DFT results

Q: What does PBE0-D3(BJ)//ωB97X-D3(BJ) give for the gas-phase dissociative ionization e⁻ + TiCp(NH2)2 → TiCp(NH2)⁺ + NH2 + 2 e⁻ (remark: not checked against measurements)?
A: The thermochemical threshold energy at 0 K is 9.75 eV.

Task: estimate the CCSD(T)//ωB97X-D3(BJ) result for the gas-phase ion-pair formation e⁻ + AlMe2(nPr) → AlMe(nPr)⁺ + CH3⁻ + e⁻ (remark: not checked against measurements).
Answer: thermochemical threshold energy at 0 K 9.42 eV

Q: What does B2GP-PLYP-D3(BJ)//ωB97X-D3(BJ) give for the gas-phase electron-impact dissociative ionization e + LaCl<sub>2</sub>(SH) → LaCl<sub>2</sub>⁺ + SH + 2e (remark: not checked against measurements)?
A: The thermochemical threshold energy at 0 K is 9.90 eV.

Q: What does PBE0-D3(BJ)//ωB97X-D3(BJ) give for the gas-phase ion-pair formation e⁻ + FeCl2(CO)2 → FeCl2(CO)⁻ + CO⁺ + e⁻ (remark: not checked against measurements)?
A: The thermochemical threshold energy at 0 K is 12.14 eV.

Task: estimate the CCSD(T)//ωB97X-D3(BJ) result for the gas-phase dissociative electron attachment e⁻ + AlH(SiMe3) → Al(SiMe3) + H⁻ (remark: not checked against measurements).
Answer: thermochemical threshold energy at 0 K 1.56 eV

Task: estimate the r2SCAN-D4//ωB97X-D3(BJ) result for dissociative electron capture by gaseous SiH<sub>2</sub>(NH<sub>2</sub>)<sub>2</sub> to give SiH(NH<sub>2</sub>)<sub>2</sub>⁻ and atomic hydrogen (remark: not checked against measurements).
Answer: thermochemical threshold energy at 0 K 3.14 eV

Q: What does ωB97M-V//ωB97X-D3(BJ) give for the gas-phase dissociative ionization e⁻ + SiBr2I → SiBr2⁺ + I + 2 e⁻ (remark: not checked against measurements)?
A: The thermochemical threshold energy at 0 K is 10.52 eV.

Q: What does r2SCAN-D4//ωB97X-D3(BJ) give for the gas-phase ion-pair formation e⁻ + Ru(MeCp)H → Ru(MeCp)⁺ + H⁻ + e⁻ (remark: not checked against measurements)?
A: The thermochemical threshold energy at 0 K is 8.15 eV.

Q: What does r2SCAN-D4//ωB97X-D3(BJ) give for electron-impact dissociative attachment of SiF<sub>2</sub>Cl<sub>2</sub> gas forming SiFCl<sub>2</sub> and F⁻ (remark: not checked against measurements)?
A: The thermochemical threshold energy at 0 K is 3.30 eV.

Q: What does r2SCAN-D4//ωB97X-D3(BJ) give for the gas-phase ion-pair formation e⁻ + Ti(MeCp)F3 → Ti(MeCp)F2⁺ + F⁻ + e⁻ (remark: not checked against measurements)?
A: The thermochemical threshold energy at 0 K is 9.71 eV.

Task: estimate the r2SCAN-D4//ωB97X-D3(BJ) result for the gas-phase dissociative electron attachment e⁻ + Y(SMe)3 → Y(SMe)2 + SMe⁻ (remark: not checked against measurements).
Answer: thermochemical threshold energy at 0 K 2.09 eV

Q: What does ωB97M-V//ωB97X-D3(BJ) give for the gas-phase dissociative electron attachment e⁻ + SiH2(NEtMe) → SiH2 + NEtMe⁻ (remark: not checked against measurements)?
A: The thermochemical threshold energy at 0 K is 2.25 eV.